| Formula | Symmetry | Functional | Remark | Result |
|---|---|---|---|---|
| Ba2Au3Al | Pmm2 | r²SCAN | metallic, and in good metals electrons carry most of the heat | bulk modulus divided by modulus of rigidity 2.91; longitudinal wave velocity 2.85 km s⁻¹; transverse sound velocity 1.38 km s⁻¹; average speed of sound 1.56 km s⁻¹; Debye temperature (Θ$_{D}$) 152 K; amorphous limit of the lattice thermal conductivity 0.34 W/mK |
| Cs4GeTe6 | P21/c | r²SCAN+rVV10 | - | ΔE(VB1–VB2) 0.00 eV |
| Ta3RuRh2 | P4/mmm | r²SCAN | - | average Bader volume per Ta atom 13.7 Å³; average Bader volume per Ru atom 17.3 Å³; average Bader volume per Rh atom 17.9 Å³ |
| ScAg$_{3}$ | Pm-3n, No. 223 | r²SCAN | - | ε$_{2}$ at 3 eV excluding the intraband (Drude) term 11; ε$_{2}$ at 5 eV excluding the intraband (Drude) term 6.1 |
| Ti$_{2}$Zn$_{2}$C | R-3m, No. 166 | r²SCAN | - | hyperbolic spectral bandwidth Δ(ħω) 0.00 eV; average interband dielectric loss factor ε″ over the 800–2500 nm band 51 |
| Pd$_{3}$Pt$_{2}$Au$_{3}$ | Immm, No. 71 | r²SCAN | - | ρλ along the worst axis 9.35 ×10⁻¹⁶ Ω m² |
| Sc$_{3}$Ru$_{2}$Pd | P4/mmm, No. 123 | r²SCAN | - | Sc–Ru nearest-neighbor distance 2.72 Å; Sc–Pd nearest-neighbor distance 2.85 Å |
| Rb$_{2}$Ag$_{2}$ZrSe$_{2}$S$_{2}$ | C2, No. 5 | r²SCAN+rVV10 | - | avg. Bader charge (Rb) 0.83 e; avg. Bader charge (Ag) 0.23 e; avg. Bader charge (Zr) 1.90 e; avg. Bader charge (Se) -0.96 e; avg. Bader charge (S) -1.04 e |